DFT results

formula & space group & functional & result \\
\hline
MgBe$_{4}$SSe$_{4}$ & No. 119 & DD-r2SCANH & calculated E$_{g}$^dir 4.201 eV \\
LuNaSSe & No. 166 & r²SCAN & ρ 5.427 g/cm³; mean nearest-neighbour (NN) spacing 2.711 Å; cell length a 4.433 Å; unit-cell edge length c 33.33 Å; mean distance between the sodium site and the 7 closest atoms 3.006 Å \\
PbSnSSe & No. 166 & PET-MAD-S 1.6 (machine-learned potential) & cell volume per atom 27 Å³ per atom \\
intermetallic Pt$_{2}$CuGa & No. 47 & GGA-PBEsol & cell volume per atom 14 Å³ per atom \\